DFT results

compound; case; theory; remark; Arrhenius activation energy of desorption of the gaseous product (250 °C) [eV]; log10 of the rate constant of desorption of the gaseous product in s⁻¹ (250 °C)
a-SiO₂ slab with 4.1 surface OH per nm²; "reaction O-H* + Zr(NMe2)4 → O-Zr(NMe2)3* + HNMe2 (Zr(NMe2)4 = tetrakis(dimethylamido)zirconium) at a full inhibitor layer of acetic acid (bound by AcOH + OH* → C2H3O2* + H2O; 3.4 per nm²), less one molecule per cell,, 1.45 nm² slab cell, gas phase at 10 Pa"; transition-state theory on ωB97M-V//r2SCAN+rVV10; "not checked against measurements; one patch of a glass that a learned potential made; the slab has a lower form; with estimated vibrations"; 0.89; 8.8